DFT results

## CGaK2O7P in #11
HSE06 results
calculated smallest valence-to-conduction band separation at the same k-point: 6.00 eV

## CuGaNa2O4 in #10
r2SCAN+U results
total magnetic moment per atom: 0.00 Bohr magnetons per atom

## B2InIr2 in #139, (101) facet
r2SCAN results
E_surf: 1.47 J/m²

## CuTe4Zn3 in #215
the Boltzmann equation for a metal (r2SCAN, scaled by Ziman's formula, with PBEsol's spin-orbit correction) results
ρph(77 K) from Ziman's formula (r2SCAN, with any SOC correction): 7.10 micro-ohm cm

## B2CoMo in #62
PBEsol results
total magnetic moment per atom: 0.00 Bohr magnetons per atom

## GeInSe in #166
perturbation theory (r2SCAN) results
high-frequency dielectric constant used as input to AMSET: 9.5

## GaMg2Pd2 in #71, (112) facet
r2SCAN results
E_surf: 1.06 J/m²

## CdPt3O6 in Cmmm
HSE06 results
calculated band-gap energy: 1.24 eV